Computed values

| compound | space group | case | theory | ΔE vs. the undeformed cell [meV/atom] | mean biaxial stress (tension positive) [GPa] |
|---|---|---|---|---|---|
| Fe1 Mn1 Te2 | P-3m1, no. 164 | +1% biaxial strain in the (0001) plane, other dimensions held | MACE-MPA-0 (machine-learned potential) | 1.350 | 1.044 |